Computed values

| formula | symmetry | case | theory | remark | result |
|---|---|---|---|---|---|
| beta1-ZnPd | - | - | DFT (r2SCAN) | - | palladium phonon band centre 132 cm-1; zinc phonon band centre 159 cm-1 |
| K2CdAu4S4 | Ibam | - | DFT (r2SCAN) | - | potassium phonon band centre 98 cm-1; cadmium phonon band centre 90 cm-1; gold phonon band centre 71 cm-1; sulfur phonon band centre 266 cm-1 |
| monoclinic CdCu2SiSe2S2 | No. 5 | - | DFT (r2SCAN) | signs depend on the cell's orientation | electro-optical coefficient r32 1.81 pm/V; electro-optical coefficient r43 1.58 pm/V; electro-optical coefficient r12 -1.25 pm/V; electro-optical coefficient r63 1.21 pm/V; electro-optical coefficient r52 1.15 pm/V; electro-optical coefficient r61 -1.02 pm/V |
| triclinic BaP8 | No. 2 | - | DFT (r2SCAN) | - | average volume per atom 22.5 Å³ per atom |
| trigonal FeMg2BaH8 | No. 164 | holes | r²SCAN + SOC | The holes are so heavy that they may hop rather than move in bands, which the calculation assumes | thermopower at 300 K for a doping level of 1e+18 cm⁻³ 791 uV/K; thermopower at 300 K for a doping level of 1e+19 cm⁻³ 593 uV/K; thermopower at 300 K for a doping level of 1e+20 cm⁻³ 394 uV/K; thermopower at 300 K for a doping level of 1e+21 cm⁻³ 195 uV/K |
| hexagonal palladium dioxide (PdO2) | No. 186 | 300 K | r²SCAN+rVV10 | - | cutoff frequency for 50% of the phonon heat transport 136 cm-1; cutoff frequency for 90% of the phonon heat transport 237 cm-1 |
| Ca2PbSi3O9 | P-1 | at 600 K | DFT (r2SCAN) | - | median free path of the heat carriers 7.7 nm; median heat-carrier speed 2.2 km s⁻¹; median lifetime of heat-carrying phonons 3.5 ps |
| orthorhombic silver thiophosphate (Ag3PS4) | No. 31 | - | r²SCAN + SOC | - | intrinsic electron or hole concentration at 900 K 4e+15 cm^-3 |
| rhombohedral CaCrTiP3O12 | No. 161 | - | r²SCAN+U and HSE06 | - | maximum thickness-shear electromechanical coupling coefficient k² 0.1 %; max. e31,f (clamped film) 0.14 C m⁻²; largest energy harvesting figure of merit e31,f²/ε 0.23 GPa |
| monoclinic GaCa2GeN | No. 11 | - | DFT (r2SCAN) | - | Ge a-axis RMS displacement at 298 K 0.090 Å; root-mean-square displacement of germanium atoms along b at 298 K 0.079 Å; u_rms of Ge along c at 298 K 0.115 Å; N a-axis RMS displacement at 298 K 0.082 Å; root-mean-square displacement of nitrogen atoms along b at 298 K 0.099 Å; u_rms of N along c at 298 K 0.104 Å |
| monoclinic ordered Ga0.75Al0.25N | No. 8 | - | DFT (r2SCAN) | without LO-TO splitting | highest optical phonon frequency at Γ 712 cm-1 |
| luzonite-type In0.25Ga0.75As | - | - | DFT (r2SCAN) | - | Frohlich mass (hole) 0.40 mₑ; electron effective mass in the Fröhlich model 0.042 mₑ |